DFT results

Within r2SCAN with spin-orbit coupling, ΔSCF, Mg5SeS4 (I4/mmm) is found to have a Stokes shift of Sb(III) luminescence of 0.80 eV.